DFT results

Crystal & Symmetry & System & Functional & Remark & Result \\
\hline
La$_{3}$Al$_{15}$Ti$_{5}$O$_{37}$ & No. 9 & - & DFT (LDA) & doubtful: it includes the strain energy of another functional's geometry & enthalpy of formation -3.41 eV atom⁻¹ \\
C$_{6}$Cl$_{2}$N$_{4}$S$_{2}$ & No. 14 & under 2 GPa & MGGAC & - & computed smallest valence-to-conduction band gap at the same k-point 1.425 eV \\
HfTiRuCo & P4mm & - & TM & - & density of states within about 0.2 eV of the Fermi energy 0.750 states/eV per atom; average electron speed at the Fermi level 3.056 10⁵ m/s \\
YScAlIn3Te6 & P1 & - & DFT-PBEsol & - & enthalpy of formation -0.64 eV atom⁻¹ \\
Ca$_{2}$IrO$_{4}$ & No. 123 & - & DFT-PBEsol & - & density of states within about 0.4 eV of the Fermi energy 0.703 states/eV per atom \\
ZnLi$_{7}$ & No. 225 & - & DFT (LDA) & - & density of states within about 0.2 eV of the Fermi energy 0.470 states/eV per atom \\
rock salt yttrium mononitride & - & (110) in-plane biaxial strain of +0.8% & DFT (LDA) & - & lowest optical phonon frequency at Γ (imaginary shown as negative) 178.2 1/cm \\
Nb4Ir3Rh & Pmmm & - & DFT-r2SCAN & - & cell parameter a 3.863 Å; b 4.049 Å; unit cell dimension c 8.072 Å; calculated density 13.82 g/cm3; average nearest-neighbor distance ⟨d$_{NN}$⟩ 2.789 Å \\
FeCo$_{6}$Pt$_{7}$ & No. 12 & (001) plane strained biaxially by +3%, remaining dimensions unchanged & DFT-PBEsol & - & average nearest-neighbor distance ⟨d$_{NN}$⟩ 2.630 Å; shortest Co–neighbor distance in the first coordination shell 2.627 Å; maximum first-shell Co–neighbour separation r$_{max}$ 2.730 Å \\
BeAg2SiTe3S & P1 & - & DFT (LDA) & - & effective mass of electrons 0.29 mₑ \\
HfZr$_{2}$SSe$_{5}$ & No. 156 & - & TASK & - & harmonic average of the effective mass of holes over crystal directions 0.330 mₑ \\
Pb$_{7}$S$_{2}$Se$_{2}$Te$_{3}$ & No. 166 & - & DFT-r2SCAN & - & harmonic average of the effective mass of holes over crystal directions 0.151 mₑ \\
Cd$_{2}$Zn$_{2}$SeTe$_{3}$ & No. 115 & - & DFT-r2SCAN & - & harmonic average of the effective mass of holes over crystal directions 0.226 mₑ; 50th-percentile optical transition energy 4.826 eV \\
NaTiS2 & P-3m1 & - & DFT (LDA) & - & density of states within about 0.2 eV of the Fermi energy 0.638 states/eV per atom; average electron speed at the Fermi level 2.990 10⁵ m/s \\
ZrNiSi$_{3}$ & No. 65 & - & DFT-HSE06 & - & enthalpy of formation -0.67 eV atom⁻¹ \\
CaLaAuSSe$_{2}$ & No. 63 & under 6 GPa & DFT-HSE06 & - & computed smallest valence-to-conduction band gap at the same k-point 1.976 eV \\